Computed values

crystal & symmetry & case & method & remark & result & experimental value \\
\hline
Ti$_{3}$TaRu$_{2}$ & P4/mmm & neutral Ta$_{Ru}$, 24-atom cell, from the pure elements & r²SCAN & - & defect formation energy 2.6 eV & - \\
Mn2Fe & C2/m & (001) surface, 11.2 Å film & MEAM (force field) & - & surface energy 1.8 J/m2 & - \\
Co$_{2}$Pt & - & (110)-oriented slab, about 7 Å thick ({100} on the underlying cubic axes), with Rh for the outermost Co & PBEsol+SOC & - & density of states within about 0.2 eV of the Fermi level 1.462 states/eV per atom; largest spin moment on one atom 1.801 μB; largest orbital moment on one atom, in size 0.068 μB & - \\
LiSrBi & P4/nmm & - & PET-OMAD-S (machine-learned potential) & - & lowest optical phonon at the zone centre (negative if imaginary) 55.38 cm⁻¹ & - \\
In$_{2}$HfSiO$_{7}$ & Cm & (010) surface plane, 4.4 Å film & HSE & - & electron affinity 3.5 eV & - \\
YCuOSe & P4/nmm & - & HISS & - & calculated band gap 2.9 eV & optical gap 2.58 eV (polycrystal, bulk) \\
Ca$_{6}$S$_{5}$ & C2/m & N$_{S}$ (site 3 of 3), 1 in 15 & HSE & - & calculated widest gap near the Fermi level 1.147 eV; calculated gap between filled and empty levels 0.000 eV; net spin moment of the cell 1 μB; largest spin moment on one atom 0.013 μB & - \\
USn3 & Pm-3m & (111) surface, 10.5 Å film & HSE & not the ground state; doubtful & net moment 0.7 μB/atom & - \\
Y$_{2}$Sc$_{2}$CdIn$_{11}$ & Cm & far pair & HSE & doubtful: it includes the strain energy of another functional's geometry & interaction energy of the pair (negative for attraction) -0.105 eV & - \\
HfFe5 & F-43m & neutral Hf vacancy, 24-atom cell, Fe-rich & r²SCAN & - & defect formation energy 4.6 eV & - \\
YInSnBr6 & P312 & (11-20) surface, 7.4 Å film & HSE & - & calculated band gap 3.8 eV & - \\
Fe2Si & P-62m & Os substituting for Fe (13-fold site), 1 in 18 & r²SCAN & - & substitution energy 0.2 eV & - \\
CdZn5S2Se4 & P1 & Ag substituting for Zn (site 5 of 5), 1 in 10 & HSE & doubtful & net spin moment of the cell 0.000 μB; largest spin moment on one atom 0.000 μB & - \\
BaLaNiBiO$_{6}$ & Cm & Ge$_{Bi}$, 1 in 4 & r²SCAN+rVV10 & doubtful: the cells may be in different spin or electronic states, so their differences needn't come from the stated change & substitution energy -3.4 eV & - \\
scheelite-type YVO$_{4}$ & - & H$_{O}$, 6.25% H & HSE & - & lattice constant a 5.029 Å; lattice constant c 11.18 Å; mean distance from the doped site to its nearest neighbour 1.735 Å; change in volume per atom 0.244 % & - \\
V$_{2}$GeO$_{6}$ & C2/m & (100) surface plane, 13.8 Å film & MACE-MPA-0 (machine-learned potential) & - & surface energy 0.5 J/m2 & - \\
Mg$_{2}$InN & R-3m & (11-20) surface plane, 6.4 Å film & r²SCAN+D3(BJ)-ATM & - & density of states within about 0.2 eV of the Fermi level 0.200 states/eV per atom & - \\
MnFe3PtNi3 & Imm2 & - & HSE & doubtful: it includes the strain energy of another functional's geometry & energy of formation -0.3 eV/atom & - \\
Hf$_{5}$Ru$_{6}$Sn & Immm & (001) surface plane, 20.4 Å film & HSE & doubtful: it includes the strain energy of another functional's geometry & surface energy 2.9 J/m2 & - \\
Hf$_{2}$NbWC$_{4}$ & C2/m & - & r²SCAN+SOC & - & density of states within about 0.2 eV of the Fermi level 0.315 states/eV per atom & - \\
Mg$_{7}$YZn$_{5}$ & C2 & Ga$_{Zn}$ (12-fold site), 1 in 10 & r²SCAN & - & density of states within about 0.4 eV of the Fermi level 0.287 states/eV per atom & - \\
LaYAl$_{2}$ & P4/mmm & Ge$_{Al}$, 1 in 16 & r²SCAN & - & lattice constant a 3.710 Å; lattice constant c 7.398 Å; mean distance from the doped site to its 13 nearest neighbours 3.373 Å; change in volume per atom -0.089 % & - \\
MgTi$_{2}$C & R3m & - & BEEF-vdW & - & density of states within about 0.4 eV of the Fermi level 0.772 states/eV per atom & - \\
CaRuPb2O6 & P21/c & - & SevenNet-l3i5 (machine-learned potential) & - & volume 14 Å³/atom & - \\
Sr$_{3}$Nb$_{4}$O$_{12}$ & Im-3 & - & r²SCAN & - & lattice constant a 7.994 Å & - \\
Ba$_{2}$CdBi$_{2}$ & Cmc2$_{1}$ & neutral V$_{Cd}$, 30-atom cell & r²SCAN & - & mean outward shift of the defect site's first shell of neighbours 0.086 Å; largest shift of a host atom 0.344 Å & - \\
MgTiCuIn & P4mm & (110) surface plane, 10.7 Å film & HSE & - & density of states within about 0.2 eV of the Fermi level 0.685 states/eV per atom & - \\
LaRh$_{2}$P$_{2}$ & P4/nmm & (100) surface plane, 10.4 Å film & vdW-DF3-opt2 & - & work function 4.1 eV & - \\
SnPt4S10 & P-1 & Fe substituting for Pt (site 2 of 2), 1 in 8 & PET-OMat-S (machine-learned potential) & doubtful: it includes the strain energy of another functional's geometry & substitution energy 0.5 eV & - \\
Mg2SiGeO6 & C2/m & - & GGA-PBEsol & - & calculated band gap 3.6 eV & - \\
YZrGe & P4/nmm & (100) surface plane, 8.3 Å film & r²SCAN+SOC & doubtful: it includes the strain energy of another functional's geometry & surface energy 1.6 J/m2 & - \\
Ni$_{8}$CuSn$_{2}$Sb & Cm & - & HISS & - & density of states within about 0.4 eV of the Fermi level 0.372 states/eV per atom & - \\